DFT results

## insertion channel of the gas-phase GeH₂ + ZrCl₄ reaction leading to Zr(GeH₂Cl)Cl₃
ωB97X-D3(BJ) results
remark: the bond is only partly broken in the product
net atomic charge of Zr in the product from Hirshfeld population analysis: 0.50 e
net atomic charge of Ge in the product from Hirshfeld population analysis: 0.20 e